A neutral vacant sulfur site in 2H-LiNbS₂ (32-atom cell, from the pure elements) was studied in WC (remark: doubtful: it includes the strain energy of another functional's geometry), where its E_form equals 4.2 eV.
A neutral N interstitial in HfZr3CN3 (Amm2) (32-atom cell, from the pure elements) was studied in optB86b-vdW (remark: doubtful: it includes the strain energy of another functional's geometry), where its E_form equals 2.7 eV.
A neutral Cd vacancy in Cd3ZnS4 (P-43m) (32-atom cell, from the pure elements) was studied in PBE, where its E_form equals 3.9 eV.
Within SevenNet-0 (machine-learned potential), neutral antisite magnesium on the zinc sublattice in MgO₂Zn (R-3m) (52-atom cell, from the pure elements) is found to have an E_form of -2.8 eV.